Calculated properties

[Boltzmann equation in r2SCAN] tetragonal Cu2AgAsTe4 [I-4], temperature: 300: mean fractional phonon linewidth ⟨Γ/ω⟩ at room temperature from r²SCAN = 2.4 %, relative coherence contribution to the lattice thermal conductivity at room temperature (BTE, r2SCAN) = 4.00 %